{"compound": "amorphous InGaZnO_x (In/Ga/Zn molar ratio 2/3/1)", "system": "In atom (bonded to 5 O and 1 H; to 5 O without the defect; 2.00 Å from the defect) at an O vacancy with one H 5.5 Å away (charge +1; as H on metal; the missing O was bonded to 1 In and 2 Ga; the metals nearest to the vacant site are Ga at 1.8 Å, Ga at 2.1 Å, In at 2.3 Å, Ga at 2.8 Å and Ga at 3.3 Å)", "method": "HSE06 on r2SCAN geometries", "remark": "such values missed their lab check, which had only other elements; a learned potential made the glass", "nuclear quadrupole interaction constant C_Q(¹¹⁵In) [MHz]": 90}
{"compound": "ferroelectric orthorhombic HfO2", "system": "strontium replacing hafnium next to yttrium replacing hafnium, ground-state structure at each charge state q", "method": "DD-r2SCAN", "remark": "not checked against measurements", "lowest diagonal component of the elastic dipole tensor in its principal axes, for charge state -1 and a Fermi level at the valence band edge (positive if it swells the crystal) [eV]": 24.5, "intermediate principal value of the force dipole tensor (elastic dipole, positive for dilation of the crystal) in the -1 charge state, EF at the valence band top [eV]": 29.2, "most positive principal value of the elastic dipole tensor for charge state -1, Fermi level pinned at the VBM (positive for an expansive defect) [eV]": 34.8}
{"compound": "SiH3SiHSiH3 adsorbed on the Cp-precovered, Co/Si-terminated CoSi(100) surface (1.9 Cp/nm²)", "system": "1.56 nm² surface supercell", "method": "r2SCAN+rVV10//rev-vdW-DF2", "remark": "the same calculation in rev-vdW-DF2 missed its lab check on clean surfaces; the slab's lower magnetic state isn't used; the clean surface's cell may differ in width", "change in adsorption energy relative to the clean surface (positive = weaker binding) [eV]": 0.32}
{"compound": "clean RuAl(110)", "system": "ordered monolayer of the carboxylic acid C7H5F9O2 (R-COOH → RCOO* + ½ H2, R = 1H,1H,2H,2H-perfluorohexyl), 2-molecule cell, 2.28 molecules/nm²", "method": "r2SCAN+rVV10 on rev-vdW-DF2 geometries", "remark": "not checked against measurements; r2SCAN+rVV10's magnetism here may be an artefact", "ΔE_rxn per molecule (vs uncoated surface + gas, negative if favourable) [eV]": -1.83, "surface work function prior to functionalisation [eV]": 4.82}